Simulation summary

interstitial Fe in amorphous HfO2, charge state +3, averaged over the lowest-energy site in each cell by DFT (r2SCAN) (remark: a learned potential made the glass) -> atoms-in-molecules (AIM) charge on Fe 1.79 e, total magnetisation 5 Bohr magnetons